| formula | case | functional | remark | core-level N 1s binding-energy shift (relative to N bonded to H and 2 C in gaseous HNEt2) [eV] |
|---|---|---|---|---|
| a-SiO2 (4.1 OH/nm²) | N atom (in a molecule with no bond to the surface; bonded to H and 2 C; accepting an H bond from O) of intact adsorbed HNEt2, coverage 0.69 per nm² | PBEsol ΔSCF on r2SCAN+rVV10 geometries | not checked against measurements; one small patch, and a learned potential made the glass; the surface is metastable, as it has a lower form; at best metastable, as a reacted form is lower | 0.61 |